First-principles data

r2SCAN predicts that tetragonal Sr6InGa (space group I4/mmm) has a magnetic polarization J of 0.018 T and an electron spin polarisation at ε_F of 22 %.